Simulation summary

PBEsol run on AuTa in P4/mmm finished: density of states within about 0.2 eV of the Fermi level = 0.661 states/eV per atom, mean Fermi velocity = 6.291 10⁵ m/s, shear modulus (Hill average) = 83.79 GPa, Young's modulus (Hill average) = 223.0 GPa, elastic constant C11 = 318.3 GPa, elastic constant C12 = 146.1 GPa
LDA run on Mn2SSe in P4mm, +1.5% biaxial strain in the (001) plane, other dimensions held finished: largest spin moment on one atom = 3.735 μB